ωB97X-D3(BJ) gives gaseous InCl3(CO)⁻ (doublet, anion of: carbonyltrichloroindium) (remark: the ion is at best metastable) a zero-point energy of 0.241 eV, a minimum harmonic frequency ω_min of 42 1/cm and a highest harmonic frequency ω_max of 1886 1/cm.
r2SCAN+rVV10 gives the reaction Br(g) → Br(surface) on initially bare Ge(100), with buckled dimers (p(2×2)), after adsorbing 3.1 Br per nm² (1.28 nm² cell) (remark: this method missed its lab check on metals) a mean reaction energy between zero coverage and this coverage of -3.18 eV.
LAK on r2SCAN geometries predicts that an O atom (bonded to 1 In and 2 Ga; 3.62 Å from the defect) at interstitial H (charge +1; as a hydroxyl; nearest metals Ga at 2.5 Å, Ga at 2.5 Å, Ga at 2.7 Å, Ga at 3.3 Å and Ga at 3.5 Å) in amorphous indium-gallium oxide (1:2 In:Ga) (remark: such values missed their lab check; a learned potential made the glass) has a ¹⁷O quadrupolar coupling constant C_Q of 4.95 MHz.
PBEsol ΔSCF on r2SCAN+rVV10 geometries predicts that a surface O atom (bonded to H and Si, and to Hf of the adsorbate; 0.2 Å below the adsorbate-free surface's top heavy atom) beside the adsorbed product of the step B-O-H* + Hf(NMe2)4 → B-O-Hf(NMe2)3* + HNMe2 (earlier: BCl3 binds at O-H and loses Cl as HCl, then H2O replaces the grafted group's Cl with OH, releasing HCl (twice)) on α-cristobalite SiO2(101) with 4.9 single silanols per nm² (coverage 0.61 per nm²) (remark: its lab check passed, but had no case like this; the product may have lower forms) has an O 1s core-level binding energy (CLBE, from the surface's pre-adsorption vacuum level, aligned to one measured peak) of 538.55 eV and a ΔEB(O 1s) relative to the substrate line of 0.61 eV.
DFT-r2SCAN predicts that N on O's site in amorphous Ga-Zn oxide (Ga:Zn = 2:1) (at an O site originally bonded to Ga at 1.83 Å, Ga at 1.94 Å, Zn at 2.09 Å, Fermi level at the conduction band minimum, against ½N2 and ½O2) (remark: a learned potential made the glass; not checked against measurements, and a related check on crystals missed; a single hole may be bound too weakly; one site in one model) has an energy of formation for charge state 0 of 4.68 eV.
r2SCAN with HSE06 band edges gives Gd on In's site in ZnInGaO4 in R3m (in the growth that favours it most, with chemical potentials relative to the elements of -7.92 eV for Gd and -2.98 eV for In) (remark: the guest's 4f shell is frozen; not checked against measurements) a defect formation energy of the 0 charge state for EF at the valence band edge of 0.71 eV and a defect formation enthalpy with the Fermi energy at midgap of 0.71 eV.
r2SCAN on HSE06 geometries gives the complex formed by substitutional Zn and substitutional Al in elemental silicon (charge 0, spin 1/2, about Cs symmetry, nucleus: Al with 3 Si at 2.40 to 2.41 Å and 1 Zn at 2.88 Å, part of the defect, 4.02 Å from the atom with the most spin) (remark: the cell is far too small for this state; the isotropic part lacks core polarization) an a_iso(²⁷Al) of -3.68 MHz and an axial part b of the aluminum-27 hyperfine interaction (A∥ = A_iso + 2b) of 2.40 MHz.
transition-state theory on rev-vdW-DF2//r2SCAN+rVV10 gives TiBr4 adsorbed on Ru (0001), bare (1.01 nm² surface unit cell) (remark: this method missed its lab check on desorption; the adsorbed molecule has a nearly broken bond) an Arrhenius activation energy of molecular desorption at 250 °C of 3.70 eV, a log10 k_des (k_des in s⁻¹) for desorption of the intact molecule at 150 °C of -26.9, a log10 k_des (k_des in s⁻¹) for desorption of the intact molecule at 250 °C of -18.4, a log10 k_des (k_des in s⁻¹) for desorption of the intact molecule at 350 °C of -12.7 and a log10 k_des (k_des in s⁻¹) for desorption of the intact molecule at 450 °C of -8.6.